According to r²SCAN, the V(S)^0 defect (5-fold site) in CsLiMgS2 (C2/m, #12) (supercell of 30 atoms) has a mean outward relaxation of the nearest neighbours around the defect of -0.048 Å and a max. displacement of host atoms of 0.220 Å.

At the r²SCAN level, the V(P)^0 defect (site 4 of 5) in In3Ga3P5As (P3m1, #156) (supercell of 36 atoms) shows a mean outward relaxation of the nearest neighbours around the defect of -0.239 Å and a max. displacement of host atoms of 0.374 Å.

According to r²SCAN, the Ni(Rh)^0 defect in NiRh2Al3 (P-3m1, #164) (supercell of 36 atoms) has a mean outward relaxation of the nearest neighbours around the defect of -0.048 Å and a max. displacement of host atoms of 0.071 Å.

At the PBEsol level, the V(U)^0 defect in uraninite (UO2) (supercell of 24 atoms) shows a mean outward relaxation of the nearest neighbours around the defect of 0.234 Å and a max. displacement of host atoms of 0.234 Å.

According to r²SCAN, a neutral Sn vacancy (site 4 of 4) in Sn4GeSi9 (Cm) (42-atom cell) (remark: doubtful: a label or description may not fit the structure that was computed) has a mean outward relaxation of the nearest neighbours around the defect of -0.763 Å and a max. displacement of host atoms of 2.402 Å.

According to PBEsol, the V(Y)^0 defect in Y3Mn3S8 (R-3m, #166) (supercell of 28 atoms) (remark: not the ground state) has a mean outward relaxation of the nearest neighbours around the defect of -0.005 Å and a max. displacement of host atoms of 0.159 Å.

At the r²SCAN level, the V(Hf)^0 defect (17-fold site) in Hf3Cu6Ga5 (C2/m, #12) (supercell of 28 atoms) shows a mean outward relaxation of the nearest neighbours around the defect of -0.006 Å and a max. displacement of host atoms of 0.131 Å.

At the r²SCAN level, the Sb(In)^0 defect in InAlPSb (Pmc2_1, #26) (supercell of 32 atoms) shows a mean outward relaxation of the nearest neighbours around the defect of 0.134 Å and a max. displacement of host atoms of 0.275 Å.